Calculated properties

r²SCAN ΔSCF run on amorphous InGaZnO₄ generated with a cooling rate of 270 K/ps, O atom (neighbours Ga at 1.87 Å (which has 4 O), Zn at 2.07 Å (3 O), Zn at 2.09 Å (4 O), Zn at 2.14 Å (5 O); 3.24 Å from the defect) at interstitial H (charge -1; as H on metal; nearest metals Zn at 1.7 Å, In at 1.8 Å, Zn at 2.9 Å, Ga at 3.2 Å and In at 3.4 Å) (remark: not checked against measurements; a learned potential made the glass; usually not the lowest form at this charge; includes a lasting rearrangement of the glass; without the cell's charged background, about 0.2 eV higher per unit of positive charge) finished: O 1s core-level binding energy shift relative to the O average in the defect-free film = 0.17 eV
r²SCAN run on alpha-quartz SiO₂, N interstitial (Nᵢ), μ_tot(q = -2) = 1 μB, μ_tot(q = -3) = 0 μB, q = -3 in a metastable atomic configuration (remark: one charge is never the lowest (negative U); an unsure charge correction) finished: generalized coordinate change ΔQ, charge states -2/-3 = 9.60 amu^½ Å, maximum atomic displacement between charge states -2 and -3 = 0.67 Å